DFT results

Q: What does HSE06-D3(BJ)//r2SCAN+rVV10 give for a neutral In atom on Si's site in clean Si(001)-2×1, strained by +1.5% in its plane (2.44 nm² cell) (remark: r2SCAN+rVV10 missed its lab check; a bare dimer is flat rather than buckled in some state; its electronic state is in doubt; may include the trapping of the dopant's carrier; on this stretched face a flat dimer may be lower)?
A: The ΔE(9→top), negative when favorable is -1.75 eV, the segregation energy from layer 9 to layer 3 (between dimer rows), negative if favorable is -0.75 eV, the ΔE_seg (L9 → L4, trough site between dimer rows), <0 favourable is -0.55 eV and the segregation energy to the 6th atomic layer from the 9th (negative = energetically favored) is -0.10 eV.

Task: estimate the HSE06-D3(BJ)//r2SCAN+rVV10 result for a neutral Te atom on Si's site in hydrogen-passivated silicon (001) 2×1 surface at +1.5% strain parallel to the surface (2.44 nm² surface cell) (remark: r2SCAN+rVV10 missed its lab check; its electronic state is in doubt).
Answer: ΔE(9→top), negative when favorable -0.75 eV, E_seg(9→2), negative = favourable -0.35 eV, segregation energy from layer 9 to layer 3 (between dimer rows), negative if favorable 0.00 eV, ΔE_seg (L9 → L4, trough site between dimer rows), <0 favourable 0.01 eV, ΔE_seg (L9 → L4, sub-dimer-row site), <0 favourable 0.07 eV and segregation energy to the 6th atomic layer from the 9th (negative = energetically favored) -0.01 eV

Q: What does RPBE//r2SCAN+rVV10 give for a neutral Sb atom on Si's site in Si(001)-2×1 with H termination (2.36 nm² supercell) (remark: r2SCAN+rVV10 missed its lab check; a state is metallic, and so sensitive to the k-mesh)?
A: The segregation energy from the ninth atomic layer to the top atomic layer (negative if favourable) is 0.30 eV, the E_seg (9th → 2nd atomic layer), negative when favorable is -0.06 eV, the E_seg from layer 9 to layer 3 between dimer rows, negative if favourable is -0.10 eV, the ΔE_seg, 9th-to-3rd-layer under-row site, negative = favorable is 0.08 eV, the segregation energy L9 → L4 (between dimer rows), negative if segregation is favoured is -0.09 eV and the segregation energy L9 → L4 (under a dimer row), negative if segregation is favoured is 0.12 eV.

Q: What does RPBE//r2SCAN+rVV10 give for a neutral N atom on Si's site in hydrogen-passivated silicon (001) 2×1 surface at −1.5% strain parallel to the surface (2.29 nm² surface cell) (remark: r2SCAN+rVV10 missed its lab check; includes a rearrangement of the surface)?
A: The ΔE(9→top), negative when favorable is -0.77 eV, the segregation energy from layer 9 to layer 3 (between dimer rows), negative if favorable is 0.24 eV, the E(layer 3, under a dimer row) − E(layer 9) is -0.50 eV, the ΔE_seg (L9 → L4, trough site between dimer rows), <0 favourable is 0.14 eV, the ΔE_seg (L9 → L4, sub-dimer-row site), <0 favourable is -0.30 eV and the segregation energy to the 6th atomic layer from the 9th (negative = energetically favored) is 0.02 eV.

Task: estimate the HSE06-D3(BJ)//r2SCAN+rVV10 result for a neutral Pb atom on Si's site in clean Si(001)-(2×1) under −3.0% biaxial strain (2.22 nm² surface cell) (remark: r2SCAN+rVV10 missed its lab check).
Answer: ΔE(9→top), negative when favorable -1.87 eV, E_seg(9→2), negative = favourable -0.44 eV, segregation energy from layer 9 to layer 3 (between dimer rows), negative if favorable -0.32 eV, E(layer 3, under a dimer row) − E(layer 9) -0.17 eV, ΔE_seg (L9 → L4, trough site between dimer rows), <0 favourable -0.31 eV and ΔE_seg (L9 → L4, sub-dimer-row site), <0 favourable 0.12 eV

Q: What does rev-vdW-DF2//r2SCAN+rVV10 give for a neutral Bi atom on Si's site in hydrogen-passivated silicon (001) 2×1 surface at +1.5% strain parallel to the surface (2.44 nm² surface cell) (remark: r2SCAN+rVV10 missed its lab check)?
A: The ΔE(9→top), negative when favorable is 0.14 eV, the E_seg(9→2), negative = favourable is -0.32 eV, the segregation energy from layer 9 to layer 3 (between dimer rows), negative if favorable is -0.25 eV, the E(layer 3, under a dimer row) − E(layer 9) is 0.09 eV, the ΔE_seg (L9 → L4, trough site between dimer rows), <0 favourable is -0.18 eV and the ΔE_seg (L9 → L4, sub-dimer-row site), <0 favourable is 0.21 eV.

Q: What does HSE06-D3(BJ)//r2SCAN+rVV10 give for a neutral N atom on Ge's site in adsorbate-free Ge(001)-(2×1) (1.28 nm² surface cell) (remark: r2SCAN+rVV10 missed its lab check; its electronic state is in doubt)?
A: The ΔE(9→top), negative when favorable is -1.84 eV.

Q: What does r2SCAN+rVV10 give for a neutral As atom on Si's site in clean Si(001)-2×1, strained by −1.5% in its plane (2.29 nm² cell) (remark: this method missed its lab check; a carrier lies partly on the slab's underside; may include the trapping of the dopant's carrier)?
A: The segregation energy from the ninth atomic layer to the top atomic layer (negative if favourable) is -1.39 eV, the E_seg (9th → 2nd atomic layer), negative when favorable is -0.36 eV, the E_seg from layer 9 to layer 3 between dimer rows, negative if favourable is -0.09 eV, the ΔE_seg, 9th-to-3rd-layer under-row site, negative = favorable is -0.34 eV, the segregation energy L9 → L4 (between dimer rows), negative if segregation is favoured is -0.14 eV and the segregation energy L9 → L4 (under a dimer row), negative if segregation is favoured is -0.40 eV.

Task: estimate the rev-vdW-DF2//r2SCAN+rVV10 result for a neutral Ge atom on Si's site in H:3C-SiC(001) (2×1 reconstruction) (1.52 nm² surface cell) (remark: r2SCAN+rVV10 missed its lab check).
Answer: ΔE(9→top), negative when favorable -0.62 eV, segregation energy from layer 9 to layer 3 (between dimer rows), negative if favorable -0.02 eV and E(layer 3, under a dimer row) − E(layer 9) 0.01 eV